{"formula": "hexagonal Pt-Tl compound Pt3Tl", "sg": "P63/mmc", "xc": "r2SCAN", "density [g/cm³]": 19.42, "energy above competing phases [meV/atom]": 93, "cohesive energy [eV/atom]": 4.79, "states at Fermi level [per eV per atom]": 0.88}
{"formula": "rhombohedral CuTaO3 (copper tantalum oxide)", "sg": "R-3c", "xc": "r2SCAN", "density [g/cm³]": 8.83, "energy above competing phases [meV/atom]": 84, "cohesive energy [eV/atom]": 6.31}
{"formula": "orthorhombic MgTa6O16 (magnesium tantalum oxide)", "sg": "Pmm2", "xc": "r2SCAN", "density [g/cm³]": 8.54, "cohesive energy [eV/atom]": 7.19}
{"formula": "monoclinic K6FeW2O12 (potassium iron tungsten oxide)", "sg": "C2/m", "xc": "r2SCAN+U", "density [g/cm³]": 3.80, "energy above competing phases [meV/atom]": 33}
{"formula": "orthorhombic Cs2NiSb2 (cesium nickel antimonide)", "sg": "Cmcm", "xc": "r2SCAN", "density [g/cm³]": 4.96, "energy above competing phases [meV/atom]": 26, "cohesive energy [eV/atom]": 2.69}
{"formula": "orthorhombic Sn12RhGe3O31F", "sg": "Fmm2", "xc": "HSE06", "density [g/cm³]": 6.81}
{"formula": "monoclinic Nb-Pd-Pt-Au compound Nb3Pd2Pt6Au", "sg": "C2/m", "xc": "r2SCAN", "density [g/cm³]": 16.27, "energy above competing phases [meV/atom]": 54, "cohesive energy [eV/atom]": 6.01, "states at Fermi level [per eV per atom]": 0.60}
{"formula": "tetragonal BaIr2Ga4Ge (barium iridium gallium germanide)", "sg": "I4/mcm", "xc": "r2SCAN", "density [g/cm³]": 8.09, "cohesive energy [eV/atom]": 4.13, "states at Fermi level [per eV per atom]": 0.317}